Calculated properties

ωB97M-V//ωB97X-D3(BJ) predicts that removal of one neutral hydrogen atom from gaseous ReH4⁻ to leave ReH3⁻ (remark: not checked against measurements) has a dissociation energy at 0 K of 2.92 eV.